Computed values

We ran r²SCAN on a dilute Nb solute in Ti8C2N [C2/m] and found that its E_sol(Nb) is -0.11 eV, its niobium solution energy E_sol at saturation is -0.11 eV and its ΔV_rel(Nb) is 0.8 Å^3.
When the dilute limit of Nb doping in Ta5Mo4Fe [P4/mmm, No. 123] is calculated with r²SCAN, the E_sol(Nb) is 0.05 eV, the niobium solution energy E_sol at saturation is 0.06 eV and the ΔV_rel(Nb) is 0.0 Å^3.
We ran r²SCAN on a dilute Nb solute in AlTiN2 [R-3m] and found that its E_sol(Nb) is -1.79 eV, its niobium solution energy E_sol at saturation is -0.15 eV and its ΔV_rel(Nb) is 5.8 Å^3.
We ran r²SCAN on a dilute Nb solute in Zr3InN [Cmcm] and found that its E_sol(Nb) is 0.37 eV, its niobium solution energy E_sol at saturation is 0.37 eV and its ΔV_rel(Nb) is -4.1 Å^3.
When the dilute limit of Nb doping in Hf6C2N3 [P-31m, No. 162] is calculated with r²SCAN, the E_sol(Nb) is 0.43 eV, the niobium solution energy E_sol at saturation is 0.43 eV and the ΔV_rel(Nb) is -2.7 Å^3.
We ran r²SCAN on the dilute limit of Nb doping in FeCo6 [C2/m, No. 12] and found that its E_sol(Nb) is 0.63 eV, its niobium solution energy E_sol at saturation is 0.88 eV and its ΔV_rel(Nb) is 6.6 Å^3.